Compound	Space group	System	Theory	Remark	Result
In<sub>2</sub>SeS	P6<sub>3</sub>mc	-	the study of doping limits (r2SCAN+rVV10, against HSE06's band edges)	-	p-type doping limit above the valence-band top -0.07 eV; n-type doping limit below the conduction-band bottom -0.79 eV
Rh<sub>2</sub>TlO<sub>4</sub>	Fd-3m	-	r2SCAN	-	bulk modulus 153 GPa
VMg<sub>3</sub>S<sub>4</sub>	Cmmm	-	r2SCAN	-	largest atomic moment 2.43 μB; magnetisation 0.00 T; lead of parallel spins over the best other order -55 meV per magnetic atom
ZnRh<sub>2</sub>Te	I4/mmm	(110) surface	r2SCAN	-	surface energy 0.32 J/m²
LiCr4Tc(CO)20(C2HNF2)3(CN)F2	P1	-	r2SCAN+rVV10	the magnetic order is undecided	largest atomic moment 3.01 μB; magnetisation 0.06 T; lead of parallel spins over the best other order 0.0 meV per magnetic atom
In2W2O7	P21/c	-	r2SCAN+U+rVV10	-	volume 14.9 Å³ per atom
Ag<sub>18</sub>Ba<sub>3</sub>K<sub>2</sub>	R-3m	-	r2SCAN+rVV10	-	volume 23.8 Å³ per atom
CrKP	P4/nmm	-	r2SCAN+rVV10	-	volume 28.3 Å³ per atom